First-principles data

| Crystal | Space group | Functional | Remark | Result |
|---|---|---|---|---|
| tetragonal HfNiAl5 | #123 | HISS | - | density of electronic states g(E) within roughly 0.2 eV on either side of the Fermi level 0.213 states/eV per atom |
| AgAl5 | P1 | MS-B86bl | doubtful | density of electronic states g(E) within roughly 0.2 eV on either side of the Fermi level 0.370 states/eV per atom |
| tetragonal LaAu2Ga2 | #139 | revTPSS | - | density of electronic states g(E) within roughly 0.2 eV on either side of the Fermi level 0.534 states/eV per atom |
| tetragonal Ru2PtPd | #123 | GGA-PBEsol | - | density of electronic states g(E) within roughly 0.2 eV on either side of the Fermi level 1.500 states/eV per atom; mean Fermi velocity ⟨v_F⟩ 3.699 10⁵ m/s; arithmetic mean of the Voigt and Reuss shear moduli 144.4 GPa; Young's modulus (Voigt–Reuss–Hill average) 372.3 GPa; elastic stiffness constant C11 453.6 GPa; elastic stiffness constant C12 197.7 GPa |